RuAu (space group P-3m1); PET-OMAD-S (machine-learned potential); heat of formation: 0.18 eV atom⁻¹